Calculated properties

[r2SCAN + SOC] C13H8BrN3O (#2): valence spin splitting = 0.00 meV, valence spin splitting coefficient α = 0.00 eV Å, conduction spin splitting = 0.00 meV, conduction spin splitting coefficient α = 0.00 eV Å
[r2SCAN] CuMn2Se4 (Fd-3m): shear modulus = 24.6 GPa, Young's modulus = 66.3 GPa, Poisson ratio = 0.35, density = 5.69 g/cm³, hydrostatic bulk modulus = 71.7 GPa, universal anisotropy index = 0.50
[r2SCAN] Sr6RhPt (#163): colour CIELAB (L*) = 77, colour CIELAB (a*) = 4, colour CIELAB (b*) = 6, colour CIELAB (C*) = 7
[r2SCAN+U] Fe3TiV2(PO4)6 (#1): electron density of states mass = 11 m_e, effective density of conduction states at 300 K = 9.6e+20 per cm³, distance to the next conduction band of its spin = 0.69 eV, distance to the conduction bottom of the other spin = 0.79 eV, hole mass = 39 m_e, hole density of states mass = 11 m_e
[r2SCAN] Al2SiO (#122): calculated band gap = 0.00 eV
[r2SCAN] ScZrFe2Si2C (#8): elastic constant (C46) = 2.7 GPa
[r2SCAN] Fe2AlGe (P4/mmm): permittivity at 633 nm (ε1) = -0.29, permittivity at 633 nm (ε2) = 17
[r2SCAN] Li2HgAlF8 (Cmmm): energy above hull = 29 meV/atom, cohesive energy = 3.94 eV/atom, density = 4.90 g/cm³, formation energy with spin-orbit coupling = -2.759 eV/atom
[r2SCAN] Mg16IrAl12 (#8): nearest neighbours (Ir–Al) = 2.55 Å, nearest neighbours (Al–Al) = 2.63 Å, nearest neighbours (Mg–Ir) = 2.76 Å, nearest neighbours (Mg–Al) = 2.80 Å
[r2SCAN] Ca2LaCu4Ga2 (#12): interband ε2 (3 eV) = 6.2, interband ε2 (5 eV) = 6.3
[r2SCAN+U] Li3Mn4PaO12 (#204): mean Bader basin volume (Li) = 3.2 Å³, mean Bader basin volume (Mn) = 6.6 Å³, mean Bader basin volume (Pa) = 13.7 Å³, mean Bader basin volume (O) = 11.5 Å³
[r2SCAN+U+rVV10] orthorhombic chromium diiodide: electron mass (along a) = 0.69 m_e, electron mass (along c) = 9.3 m_e, electron mass (along b) = 24 m_e
[r2SCAN] CuInTiS4 (Imma): wavelength (dip in reflectance) = 530 nm, reflectance (dip in reflectance) = 23 %
[r2SCAN] Tl2Ag5F12 (#2): mean Bader charge (Tl) = 1.94 e, mean Bader charge (Ag) = 0.88 e, mean Bader charge (F) = -0.69 e
[r2SCAN+rVV10] Ca2MgBi2 (#36): gap slope with pressure = -259 meV/GPa, calculated gap slope with log volume = 7.39 eV, calculated least direct gap slope with log volume = 5.90 eV, hydrostatic bulk modulus = 28.6 GPa
[r2SCAN+rVV10] Sn3Sb4 (#215): formation energy = 0.04 eV per atom
[r2SCAN] LaCrO4(OH) (#14): mean Bader charge (La) = 2.30 e, mean Bader charge (Cr) = 2.20 e, mean Bader charge (O) = -1.02 e, mean Bader charge (H) = 0.58 e
[r2SCAN] ErNi2Ge2 (I4/mmm): bulk modulus = 134 GPa
[r2SCAN+U] LiTl2Pu3O12 (C2/m): magnetisation = 0.038 T
[r2SCAN] InGa2Sn (#59): resistivity times mean free path along worst axis = 11.1 ×10⁻¹⁶ Ω m²
[r2SCAN] BaPt5Ge3 (Cmcm): mean Bader basin volume (Ba) = 25.1 Å³, mean Bader basin volume (Pt) = 20.4 Å³, mean Bader basin volume (Ge) = 14.2 Å³
[r2SCAN] Sc3NiAl3Sn2 (#189): states at the Fermi level = 0.59 per eV per atom
[r2SCAN+rVV10] Y4Te5Se (C2/m): interband ε2 (3 eV) = 9.2, interband ε2 (5 eV) = 7.6
[r2SCAN] Li7VN4 (lithium nitridovanadate) (#137): electron effective mass = 1.90 electron masses
[r2SCAN] Au8Zn2Si (#71): interband ε2 (3 eV) = 8.2, interband ε2 (5 eV) = 4.9
[r2SCAN] FeCo3Ga2 (#123): permittivity at 633 nm (ε1) = 10, permittivity at 633 nm (ε2) = 26
[r2SCAN+rVV10] GdYI6 (#5): volume = 43.0 Å³ per atom
[r2SCAN] Ba2AgAu6Bi (#12): states at Fermi level with spin-orbit coupling = 0.32 per eV per atom
[r2SCAN] TaMo (Pm-3m): reflectance (450 nm) = 49 %, reflectance (550 nm) = 50 %, reflectance (633 nm) = 54 %, reflectance (650 nm) = 55 %
[r2SCAN] Tl2CaSnO6 (R3): mean Bader charge (Tl) = 1.57 e, mean Bader charge (Ca) = 1.61 e, mean Bader charge (Sn) = 2.54 e, mean Bader charge (O) = -1.21 e
[r2SCAN] MgAg7Al4 (#164): calculated band gap = 0.00 eV
[r2SCAN] BaCa2MgPd (#123): reflectance (450 nm) = 43 %, reflectance (550 nm) = 52 %, reflectance (633 nm) = 57 %, reflectance (650 nm) = 58 %